Computed values

Compound & System & Method & Remark & Result \\
\hline
Si(111)-2×2 with adatoms plus rest atoms, clean & Si atom (in Cl3Si; bonded to 3 Cl, and to Si of the surface) of reacted SiCl4 (split into Cl3Si (on Si) and Cl (on Si)), coverage = 0.65/nm2 & r²SCAN ΔSCF on r²SCAN+rVV10 geometries & its lab check passed, but had no case like this; the real surface's full reconstruction is left out; other products may be lower & Si 2p3/2 BE (vs. E$_{vac}$ of the adsorbate-free surface, one-point calibration to experiment) 107.28 eV; Si 2p3/2 chemical shift referenced to the substrate's own Si 2p3/2 line 3.21 eV; ΔBE_initial(Si 2p3/2) vs. substrate peak 2.24 eV; final-state relaxation term in BE(Si 2p3/2) − BE(substrate Si 2p3/2) 0.97 eV \\
clean β-Si$_{3}$N$_{4}$(0001) slab & surface Si atom (bonded to 3 N, and to C of the adsorbate; 0.2 Å below the adsorbate-free surface's top heavy atom) beside intact adsorbed hexafluorobutadiene, coverage = 0.67/nm2 & HSE06 ΔSCF on r²SCAN+rVV10 geometries & its lab check passed, but had no case like this; the surface is metastable, as it has a lower form; at best metastable, as a reacted form is lower & Si 2p3/2 BE (vs. E$_{vac}$ of the adsorbate-free surface, one-point calibration to experiment) 106.32 eV; Si 2p3/2 chemical shift referenced to the substrate's own Si 2p3/2 line -0.49 eV \\